DFT results

| Formula | Space group | Case | Method | Volume [Å³/atom] |
|---|---|---|---|---|
| orthorhombic magnesium silicon nitride | - | pressurized to 4 GPa | r²SCAN | 10.4 |
| CaLaFe4Si4 | P4/mmm | - | GGA-PBEsol | 15.3 |
| monoclinic GeSe₃Y₄ | P2/c | - | GGA-PBEsol | 23.5 |
| triple perovskite barium cobalt niobate | - | - | PET-OMat-S (machine-learned potential) | 14.2 |